DFT results

Mg2Ge2As3P (C2), temperature: 900, carriers: electrons, doping: 19 | r2SCAN | POP share of the total electron scattering rate at 900 K (pure crystal) 82 % | polar optical phonon scattering rate of electrons in the pure crystal at 900 K 74.9 per ps | electrical conductivity σ calculated with AMSET for 10¹⁹ cm⁻³ electron doping at 900 K 41 S/cm | electron DP constant 4.5 eV | electronic dielectric constant supplied to AMSET 9.6 | DC dielectric constant specified in the AMSET settings 11.7
rhombohedral As2BaNi2O8 (#148) | Boltzmann equation in r²SCAN+U | relative contribution of phonon coherences to the lattice thermal conductivity at 300 K (BTE, r2SCAN+U) 8.00 % | mean relative phonon linewidth at 300 K (BTE, r2SCAN+U) 2.10 %